First-principles data

According to RPBE, iridium solute at the Σ5 (310)[001] coincidence-site-lattice symmetric tilt boundary in bcc molybdenum (Γ = 1/0.78 atoms/nm²) (remark: the same calculation in r2SCAN missed its lab check) has a minimum segregation energy over all sites, relative to a substitutional site in bulk Mo (negative if bound) of -0.81 eV.